a CaMg2PBi(11-20) slab (P3m1) (film 4.5 angstroms in thickness) was studied in AM05, where its electron affinity equals 2.68 eV.
Within GGA-PBEsol, copper incorporated on the manganese sublattice in Rh6MnCr (P4/mmm) (sublattice concentration 1/4) is found to have a density of states within about 0.4 eV of the Fermi level of 1.011 states/eV per atom, a spin polarisation near the Fermi level of 23.67 %, a net spin moment of the cell of 9.99 μB and a largest spin moment on one atom of 2.967 μB.
a HgCd4Te5(010) slab (Cm) (film 4.6 angstroms in thickness) was studied in GGA-PBEsol, where its electron affinity equals 3.48 eV.
Within HSE06 hybrid DFT, the neutral rubidium vacancy (site 1 of 2) in SnPbZn2Rb4 (Amm2) (32 atoms per supercell) is found to have a calculated widest gap near the Fermi level of 0.533 eV and a largest spin moment on one atom of 0.081 μB.
Nb13W3 (Amm2) was studied in HSE06 hybrid DFT, where its density of states within about 0.4 eV of the Fermi level equals 0.998 states/eV per atom.
The (100) surface of ScVSb (Pnma) (10.7 Å film) was studied in PBEsol+DMFT, where its largest lasting moment of a d shell in the paramagnet equals 3.601 μB and its largest instantaneous moment of a d shell equals 3.747 μB.
Al2Ga5P3Sb4 (Cm) was studied in r2SCAN meta-GGA, where its lattice constant a equals 7.174 Å, its lattice constant b equals 4.142 Å and its lattice constant c equals 23.81 Å.
Within GGA-PBEsol, the (100) surface of Ni3Si (I4/mmm) (8.7 Å film) is found to have a work function of 4.87 eV.
TlInCuCl2Br2 (Cmcm) was studied in OFR2, where its density of states within about 0.4 eV of the Fermi level equals 0.427 states/eV per atom.
A sheet of ZrHfS2Te2 (Cm) (2 ML) was studied in r²SCAN+D3(BJ), where its cleavage energy equals 0.35 J/m².
YPo (Fm-3m) was studied in GGA-PBEsol, where its bulk modulus equals 59 GPa.
The neutral vanadium vacancy (site 5 of 6) in MoWV14 (Cmmm) (32 atoms per supercell) was studied in GGA-PBEsol, where its density of states within about 0.4 eV of the Fermi level equals 1.424 states/eV per atom.
Bromine incorporated on the sulfur sublattice (5-fold site) in SnMn2S4 (Cmmm) (sublattice concentration 1/16) was studied in r²SCAN+rVV10 (remark: doubtful), where its net spin moment of the cell equals 0.000 μB and its largest spin moment on one atom equals 4.435 μB.
A neutral Al vacancy (site 1 of 5) in InAl5Sb6 (P3m1) (48-atom cell) was studied in r2SCAN meta-GGA (remark: doubtful), where its net spin moment of the cell equals 1.008 μB.
Within r2SCAN meta-GGA, InAlCu4S6 (Cm) is found to have a volume of 19.0 Å³ per atom.
CrTaGe (P-62m) was studied in MACE-MPA-0 (machine-learned potential) (remark: without LO-TO splitting), where its top optical phonon equals 287 cm⁻¹.